Simulation summary

Task: estimate the HSE06 result for interstitial O near the interface of amorphous HfO2 on amorphous InGaZnO4 (1.1 Å into the amorphous HfO2 from interface 2, bonded to 1 Hf + 1 O + 1 Zn at charge +2, bonded to 3 Hf at charge -2) (remark: one site in one model; a metastable level; its depth differs with its charge; this method missed its lab check).
Answer: transition level above valence band of amorphous InGaZnO4 (+2/+1) 1.59 eV, transition level below conduction band of amorphous InGaZnO4 (+2/+1) 1.03 eV, transition level above valence band of amorphous HfO2 (+2/+1) 1.09 eV and transition level below conduction band of amorphous HfO2 (+2/+1) 4.46 eV

Task: estimate the r2SCAN result for W on Ga's site near the interface of amorphous SiO2 on amorphous InGaZnO4 (0.3 Å into the amorphous InGaZnO4 from interface 1) (remark: one site in one model; one charge is only metastable; the glass itself may hold the carrier).
Answer: transition level above valence band of amorphous InGaZnO4 (+2/+1) 1.79 eV

Q: What does HSE06 give for O-site C with added H close to the a-Al₂O₃/a-InGaZnO₄ interface (3.5 Å into the amorphous InGaZnO4 from interface 2) (remark: one site in one model; one charge is only metastable; the passivant doesn't stay bonded at the defect; includes a wider rearrangement of the stack; an unsure charge correction; this method missed its lab check)?
A: The transition level above valence band of amorphous InGaZnO4 (+5/+4) is 4.27 eV.